Simulation summary

* alpha-quartz silicon dioxide, Na at an interstitial site next to a Hf atom occupying a Si lattice site, net spin 1 μB at charge 0 and 0 μB at charge -1: r2SCAN (remark: one charge is never the lowest (negative U); one vibration describes it poorly; such values missed their lab check) Huang Rhys factor (charge 0, from the geometry of charge -1) 72, effective phonon energy (charge 0, along the 0/-1 configuration coordinate) 36 meV, effective phonon energy (charge -1, along the 0/-1 configuration coordinate) 31 meV, emission width at 0 K (hole capture at charge -1) 0.51 eV